compound & space group & system & theory & remark & result \\
\hline
CsK3Cl4 & Pm-3m & +1.6% biaxial strain in the (001) plane & CHGNet 0.3.0 (machine-learned potential) & - & energy difference ΔE with respect to the unstrained lattice 2.023 meV atom⁻¹; ⟨σ_∥⟩ (tension positive) 0.526 GPa \\
TiSiO4 & Cmmm & +1.5% biaxial strain in the (001) plane, other dimensions held & vdW-DF-cx & - & energy difference ΔE with respect to the unstrained lattice 6.710 meV atom⁻¹; ⟨σ_∥⟩ (tension positive) 7.418 GPa \\
SnSi₂Ge₃ & I-4m2 & under +2.4% shear between [100] and [001] & HSE & doubtful: it includes the strain energy of another functional's geometry & energy difference ΔE with respect to the unstrained lattice 2.573 meV atom⁻¹ \\
InGaPAs & R3m & -1% biaxial strain in the (0001) plane & GFN1-xTB (tight binding) & - & energy difference ΔE with respect to the unstrained lattice 1.794 meV atom⁻¹; ⟨σ_∥⟩ (tension positive) -1.190 GPa \\
ordered AlP₀.₅As₀.₅ & R3m & biaxial ε_∥ = -2.4%, (0001) plane & PET-MAD-S 1.6 (machine-learned potential) & - & energy difference ΔE with respect to the unstrained lattice 13.84 meV atom⁻¹; ⟨σ_∥⟩ (tension positive) -4.383 GPa \\
Cs2LiVS4 & Fddd & -1.2% uniaxial strain along [010] & MACE-MPA-0 (machine-learned potential) & - & energy difference ΔE with respect to the unstrained lattice 0.267 meV atom⁻¹; uniaxial stress (tension positive) -0.217 GPa \\
Mo₃InTe₃ (molybdenum indium telluride) & P6₃/m & biaxial ε_∥ = +0.5%, (11-20) plane & GGA-PBEsol & - & energy difference ΔE with respect to the unstrained lattice 0.447 meV atom⁻¹; ⟨σ_∥⟩ (tension positive) 0.653 GPa \\
ordered GeS₀.₅Se₁.₅ & C2 & +1.6% axial strain along [001] at fixed cross-section & GGA-PBE & - & energy difference ΔE with respect to the unstrained lattice 0.708 meV atom⁻¹; uniaxial stress (tension positive) 0.487 GPa \\
tetragonal zirconium oxide & - & biaxial ε_∥ = -3%, (001) plane & GGA-PBE & - & energy difference ΔE with respect to the unstrained lattice 36.66 meV atom⁻¹; ⟨σ_∥⟩ (tension positive) -17.22 GPa \\
La₂Ni₄Zn₃Ge₃ (lanthanum nickel zinc germanide) & P6/mmm & biaxial ε_∥ = -1.2%, (0001) plane & SevenNet-0 (machine-learned potential) & - & energy difference ΔE with respect to the unstrained lattice 2.340 meV atom⁻¹; ⟨σ_∥⟩ (tension positive) -1.875 GPa \\
zinc-blende GaN & F-43m & -0.75% biaxial strain in the (001) plane & GFN1-xTB (tight binding) & - & energy difference ΔE with respect to the unstrained lattice 0.684 meV atom⁻¹; ⟨σ_∥⟩ (tension positive) -1.153 GPa \\
hexagonal trilithium phosphide & P6₃/mmc & biaxial ε_∥ = +1%, (11-20) plane & GGA-PBE & - & energy difference ΔE with respect to the unstrained lattice 0.875 meV atom⁻¹; ⟨σ_∥⟩ (tension positive) 0.962 GPa \\
ordered Ga₀.₄Al₀.₆P₀.₆As₀.₄ & R3m & uniaxially strained by +0.75% along [0001] & GFN1-xTB (tight binding) & - & energy difference ΔE with respect to the unstrained lattice 0.429 meV atom⁻¹; uniaxial stress (tension positive) 0.828 GPa \\
monoclinic soda ash & - & biaxial ε_∥ = +0.75%, (001) plane & r²SCAN & - & energy difference ΔE with respect to the unstrained lattice 0.497 meV atom⁻¹; ⟨σ_∥⟩ (tension positive) 0.924 GPa \\
AgSbCl₄ & C2/m & biaxial ε_∥ = +2%, (100) plane & vdW-DF-cx & - & energy difference ΔE with respect to the unstrained lattice 2.311 meV atom⁻¹; ⟨σ_∥⟩ (tension positive) 0.677 GPa \\
ordered Cd₀.₂₅Mg₀.₇₅S₀.₅Se₀.₅ & Cmm2 & +1.5% biaxial strain in (001), no Poisson relaxation & PET-OMAD-S (machine-learned potential) & - & energy difference ΔE with respect to the unstrained lattice 3.741 meV atom⁻¹; ⟨σ_∥⟩ (tension positive) 1.558 GPa \\
Ga₅AlN₃Sb₃ & Pm & biaxial ε_∥ = -1%, (010) plane & MACE-MPA-0 (machine-learned potential) & - & energy difference ΔE with respect to the unstrained lattice 0.609 meV atom⁻¹; ⟨σ_∥⟩ (tension positive) -0.423 GPa \\
naquite (iron monosilicide) & - & -4.5% axial strain along [111] at fixed cross-section & SevenNet-0 (machine-learned potential) & - & energy difference ΔE with respect to the unstrained lattice 20.73 meV atom⁻¹; uniaxial stress (tension positive) -14.60 GPa \\
LaYAl₂O₆ (lanthanum yttrium aluminum oxide) & R32 & biaxial ε_∥ = -1%, (10-10) plane & MACE-MPA-0 (machine-learned potential) & doubtful: the cells may differ in a second way, such as a distortion that only some of them made, so their differences needn't come from the stated change & energy difference ΔE with respect to the unstrained lattice 2.575 meV atom⁻¹ \\
Re₄As₆S₃ & R3m & uniaxially strained by -1% along [11-20] & MACE-MPA-0 (machine-learned potential) & - & energy difference ΔE with respect to the unstrained lattice 0.776 meV atom⁻¹; uniaxial stress (tension positive) -1.290 GPa \\
ZrSiC₂ & R3m & biaxial ε_∥ = +2.4%, (0001) plane & GGA-PBEsol & - & energy difference ΔE with respect to the unstrained lattice 14.04 meV atom⁻¹; ⟨σ_∥⟩ (tension positive) 7.013 GPa \\
NaKNiF₄ (sodium potassium nickel fluoride) & I4mm & biaxial ε_∥ = -1.2%, (001) plane & MACE-MPA-0 (machine-learned potential) & - & energy difference ΔE with respect to the unstrained lattice 1.215 meV atom⁻¹; ⟨σ_∥⟩ (tension positive) -1.132 GPa \\
NaBaTiBiO₆ & F-43m & uniaxially strained by +2% along [001] & PET-OMAD-S (machine-learned potential) & - & energy difference ΔE with respect to the unstrained lattice 3.643 meV atom⁻¹; uniaxial stress (tension positive) 4.336 GPa \\
cubic perovskite CsCdF3 & Pm-3m & +3% biaxial strain in the (111) plane & r²SCAN & - & energy difference ΔE with respect to the unstrained lattice 8.497 meV atom⁻¹; ⟨σ_∥⟩ (tension positive) 2.684 GPa \\
ordered InP₀.₂₅As₀.₅Sb₀.₂₅ & Pmm2 & biaxial ε_∥ = -1.2%, (001) plane & GGA-PBEsol & - & energy difference ΔE with respect to the unstrained lattice 1.934 meV atom⁻¹; ⟨σ_∥⟩ (tension positive) -0.893 GPa \\
ordered Sr₀.₅Ca₀.₅TiO₃ & Cmcm & -2.25% biaxial strain in (010), no Poisson relaxation & PET-MAD-S 1.6 (machine-learned potential) & - & energy difference ΔE with respect to the unstrained lattice 15.40 meV atom⁻¹; ⟨σ_∥⟩ (tension positive) -9.929 GPa \\
ordered Cd₀.₅Zn₀.₅S₀.₅Se₀.₅ & Pmm2 & biaxial ε_∥ = +1%, (010) plane & GGA-PBEsol & - & energy difference ΔE with respect to the unstrained lattice 1.391 meV atom⁻¹; ⟨σ_∥⟩ (tension positive) 1.047 GPa \\
TiMoN₂ (titanium molybdenum nitride) & P3m1 & biaxial ε_∥ = -1.5%, (10-10) plane & PET-MAD-S 1.6 (machine-learned potential) & - & energy difference ΔE with respect to the unstrained lattice 8.413 meV atom⁻¹; ⟨σ_∥⟩ (tension positive) -8.970 GPa \\
wurtzite indium(III) arsenide & - & +1% biaxial strain in (11-20), no Poisson relaxation & GGA-PBEsol & - & energy difference ΔE with respect to the unstrained lattice 2.177 meV atom⁻¹; ⟨σ_∥⟩ (tension positive) 1.244 GPa \\
hexagonal GeSb4Te7 & P-3m1 & -1% biaxial strain in the (0001) plane & rVV10 & - & energy difference ΔE with respect to the unstrained lattice 1.429 meV atom⁻¹; ⟨σ_∥⟩ (tension positive) -0.693 GPa \\
ordered Cd₀.₅Zn₀.₅SiO₃ & R3 & uniaxially strained by -3% along [1-100] & GGA-PBEsol & - & energy difference ΔE with respect to the unstrained lattice 8.123 meV atom⁻¹; uniaxial stress (tension positive) -8.730 GPa \\
2H-tin(IV) sulfide & P-3m1 & biaxial ε_∥ = +1.6%, (0001) plane & MACE-MPA-0+D3(BJ) (machine-learned potential) & - & energy difference ΔE with respect to the unstrained lattice 6.116 meV atom⁻¹; ⟨σ_∥⟩ (tension positive) 2.661 GPa \\